gaseous Re(N(CH3)2)Cl4 | ωB97X-D3(BJ) | dipole moment: 5.64 D
gaseous Re((CH3)3CNH)F5 | ωB97X-D3(BJ) | dipole moment: 6.74 D
gaseous In(C13H30N3S)(Me)2 (C13H30N3S has SMILES CC(C)(C)N=S(C)(=NC(C)(C)C)[N-]C(C)(C)C), from the crystal with space group P21/c, 8 formula units per primitive cell, hypothetical packing copied from the Al analogue, an ordered model of a disordered crystal | rev-vdW-DF2 | dipole moment: 1.31 D | mean In-N bond length: 2.237 Å | mean In-C bond length: 2.174 Å
gaseous MoO(OH)(SH)Cl2 | ωB97X-D3(BJ) | dipole moment: 2.05 D
gaseous Ta(NH2)Br4 | ωB97X-D3(BJ) | dipole moment: 2.25 D
gaseous Ta(CH3)2F3 | ωB97X-D3(BJ) | dipole moment: 1.72 D
gaseous RuH(Me-amd)2(SiHCl2)(CO), Me-amd: N,N'-dimethylacetamidinate | ωB97X-D3(BJ) | dipole moment: 9.18 D
gaseous Rh(SiH2Cl)(CO)4 | ωB97X-D3(BJ) | dipole moment: 2.41 D
gaseous Hf(MeCp)(CH3)2(NH2) | ωB97X-D3(BJ) | dipole moment: 1.38 D
gaseous SiBr2(NH2)2 | ωB97X-D3(BJ) | dipole moment: 2.49 D
gaseous W(CH3O)2Cp2 | ωB97X-D3(BJ) | dipole moment: 3.16 D
gaseous Ru(SiF2CH3)Cp(CO)2 | ωB97X-D3(BJ) | dipole moment: 3.57 D